First-principles data

Au₂Mn(101) in I4/mmm, Au-terminated, with Mn beneath by r2SCAN meta-GGA → local magnetic moment of the topmost Mn atoms 4.28 μ_B